Simulation summary

Bi3AsSe3 in P21/m, (010) surface, 10.5 Å film | hybrid DFT (HSE06) | E_surf: 0.43 J m-2
monoclinic AgMgCl3(110) in #11, 13.1 Å thick layer | DFT (LDA) (remark: doubtful: it includes the strain energy of another functional's geometry) | E_surf: 0.28 J m-2
Ca4Ga2Al in R-3m, (10-11) surface, 4.4 Å film | MACE-MPA-0 (machine-learned potential) | E_surf: 0.56 J m-2
rhombohedral GaTi2C(11-20) in #166, 4.6 Å thick layer | PET-MAD-S 1.6 (machine-learned potential) | E_surf: 2.65 J m-2
tetragonal CuAgScY(110) in #99, 7.2 Å thick layer | hybrid DFT (HSE06) (remark: doubtful: it includes the strain energy of another functional's geometry) | E_surf: 1.15 J m-2
tetragonal rutile vanadium dioxide(101), 9.5 Å thick layer | MACE-MPA-0 (machine-learned potential) | E_surf: 0.94 J m-2
orthorhombic Ni3Al (trinickel aluminide) in #59, (100)-oriented surface, 8.1 Å thick layer | HSE12s (remark: doubtful: it includes the strain energy of another functional's geometry) | E_surf: 1.93 J m-2
monoclinic Co2Ge3(010) in #15, 7.4 Å thick layer | DFT (r2SCAN) | E_surf: 1.06 J m-2
tetragonal SnCuSb2(110) in #122, 6.5 Å thick layer | DFT-PBEsol | E_surf: 0.59 J m-2
ZrRhAs in Pnma, (010) surface, 7.8 Å film | MS-B86bl (remark: doubtful: it includes the strain energy of another functional's geometry) | E_surf: 2.01 J m-2
MgYPdAu in F-43m, (110) surface, 9.6 Å film | DFT (r2SCAN) | E_surf: 1.04 J m-2
VHf3NbC5 in Imm2, (010) surface, 9.0 Å film | hybrid DFT (HSE06) (remark: doubtful: it includes the strain energy of another functional's geometry) | E_surf: 1.52 J m-2
triclinic IrBaO5(010) in #2, 11.6 Å thick layer | vdW-DF-cx (remark: doubtful: it includes the strain energy of another functional's geometry) | E_surf: 0.64 J m-2
rhombohedral Co2Ir2Ru(0001) in #166, 10.5 Å thick layer | SevenNet-0 (machine-learned potential) | E_surf: 1.93 J m-2
rhombohedral ScKSe2(11-20) in #166, 5.9 Å thick layer | HISS (remark: doubtful: it includes the strain energy of another functional's geometry) | E_surf: 0.64 J m-2
orthorhombic PbBa2F6(001) in #71, 19.2 Å thick layer | SOGGA | E_surf: 0.46 J m-2